IrN2 in P21/c, uniaxial [010] strain of +0.5% | hybrid DFT (HSE06) | calculated smallest direct gap 1.787 eV | hole mass (harmonic mean over directions) 0.380 m_e | energy relative to the unstrained cell 0.570 meV/atom | uniaxial stress, positive in tension 4.348 GPa
β-F2Kr | DFT (LDA) | calculated smallest direct gap 3.328 eV
HfI2O in R3m, pressurized to 0.5 GPa | PBE0 | calculated smallest direct gap 2.507 eV | median energy of the optical transitions 6.791 eV
Cs2SiZn in Cmcm | PBEsol+D3(BJ) | electron effective mass 0.47 electron masses
AuCs2P in Cmcm | hybrid DFT (HSE06) | formation energy -0.5 eV per atom
CoPd5Pt2 in I4/mmm | MACE-MPA-0 (machine-learned potential) | volume 15 Å³ per atom
Ca2SnO4 in Fddd | r2SCAN+D3(BJ) | formation energy -2.6 eV per atom
Cu2NiSn in R3m, pressurized to 2.5 GPa | DFT (r2SCAN) | density of states within about 0.2 eV of the Fermi level 0.395 states/eV per atom
CGaLuRu2 in Cmcm | hybrid DFT (HSE06) | formation energy -0.5 eV per atom
ordered PbS0.25Se0.5Te0.25 in R-3m, R3m-type order, 40% pairs of dissimilar atoms | GAM | calculated band gap 0.6 eV
S5SeSn3 in R3 | evGW0@r2SCAN | calculated band gap 2.4 eV
BaRh3Sn2 in P6/mmm | r2SCAN+SOC | formation energy -0.6 eV per atom